Calculations on SiF4 adsorbed on bare bixbyite Y2O3(111) (coverage 0.52 per nm², reacted: split into SiF3 (on O and Y) and F (on Y), 1 Si-F bond opened) with r²SCAN+rVV10 (remark: not checked against measurements; other products may be lower) yield a reactive adsorption energy relative to the gas-phase molecule (negative = exothermic) of -3.06 eV. With r²SCAN ΔSCF on r²SCAN+rVV10 geometries, we obtain for a C atom (in C9H17N2Zr; bonded to H, 2 C and Zr; one of 5 alike) of the adsorbed product of the step O-H* + ZrCp(NMe2)3 → O-Zr(C5H5)(NMe2)2* + HNMe2 on (2×1)-reconstructed Ge(100) surface with one Ge–OH and one Ge–H per dimer, all Ge–OH on the same side of the row (coverage 0.78 per nm²) (remark: not checked against measurements; the product may have lower forms) a C 1s core-level shift (CLS) vs. C bonded to H, 2 C and Zr in gas-phase ZrCp(NMe2)3 of -0.47 eV, an initial-state part of the C 1s shift (relative to C bonded to H, 2 C and Zr in gaseous ZrCp(NMe2)3) of 0.47 eV and a final-state (screening) part of the C 1s shift (relative to C bonded to H, 2 C and Zr in gaseous ZrCp(NMe2)3) of -0.94 eV.